Formula & System & Method & Remark & Thermodynamic transition level (0/-1) with respect to the valence band maximum of orthorhombic Hf0.5Zr0.5O2 [eV] \\
\hline
O vacancy with added N near the interface of orthorhombic Hf0.5Zr0.5O2(100) on amorphous SiO2 & 0.3 Å into the orthorhombic Hf0.5Zr0.5O2 from interface 1 & HISS & one site in one model; a metastable level in HSE06; the same calculation in HSE06 missed its lab check & 2.84 \\